DFT results

## β-phase Si3N4 (10-10) surface with areal densities of 4.5 NH2/nm² and 4.5 NH/nm², band of the antisymmetric N-H stretch of hydrogen-bonded NH2 bonded to Si (6 modes per cell), cell area 1.3 nm²
rev-vdW-DF2 results
remark: not checked against measurements
infrared intensity (per cell, field normal to the surface): 0.4 km/mol

## monoclinic (P21/c) ZrO2 with Y on 12.5% of the cation sites and compensating vacancies on 3.12% of the O sites, with the dopants clustered on neighbouring sites, fully relaxed Zr28Y4O62 supercell
r2SCAN+rVV10 results
shortest edge of the pseudocubic cell: 5.191 Å
middle edge of the pseudocubic cell: 5.226 Å
longest edge of the pseudocubic cell: 5.347 Å